Formula & Space group & Theory & Result \\
\hline
Ca5Pt3 & I4/mcm, No. 140 & r2SCAN meta-GGA & R(450 nm) 37 %; R(550 nm) 56 %; R(633 nm) 61 %; R(650 nm) 62 % \\
FeNbNiRu & Pmmm, No. 47 & r2SCAN meta-GGA & principal EFG component Vzz at the Ni site 2.16 ×10²¹ V/m²; ηQ(Ni) 0.10; magnitude of e²qQ/h at the Ni site 8.48 MHz; highest NQR transition frequency for Ni 4.24 MHz; principal EFG component Vzz at the Ru site -6.11 ×10²¹ V/m²; ηQ(Ru) 0.17 \\